First-principles data

compound & space group & system & functional & remark & result \\
\hline
Mn3Ni2AgP3 & Amm2 & biaxial ε_∥ = +1.6%, (001) plane & DFT (PBEsol) & - & DOS near E_F (about ±0.2 eV) 0.686 states/eV per atom; spin polarisation of the electronic states near the Fermi level -28.95 %; largest single-site spin moment (m_max) 2.329 μ_B; total energy per atom referenced to zero strain 3.765 meV/atom; mean in-plane stress σ_∥ (positive = tensile) 3.353 GPa \\
Re3Mn3In2C2 & P-4m2 & biaxial ε_∥ = -3%, (001) plane & DFT (PBE) & not the ground state & DOS near E_F (about ±0.2 eV) 0.791 states/eV per atom; spin polarisation of the electronic states near the Fermi level -5.10 %; largest single-site spin moment (m_max) 2.026 μ_B \\